Simulation summary

formula	symmetry	case	theory	remark	result
AlCl3	C2/m, monoclinic	nanosheet, 3 layers	r²SCAN+rVV10	-	valence band maximum below the vacuum level 8.16 eV
(1 1 0) BeFeNiSi surface	F-43m, cubic	9.5 Å film	PBEsol	doubtful	average distance from each atom to its closest neighbor 2.280 Å; vertical distance between the film's topmost and bottommost nuclei 7.740 Å; shortest interatomic contact 2.235 Å
(1 1 0) CoNiSi surface	F-43m, cubic	9.5 Å film	PBE	-	net magnetic moment μ 0.51 μB/atom
(1 1 0) ScTaMnCo surface	P4mm, tetragonal	4.3 Å film	PBEsol	doubtful	average distance from each atom to its closest neighbor 2.362 Å; vertical distance between the film's topmost and bottommost nuclei 2.584 Å; shortest interatomic contact 2.271 Å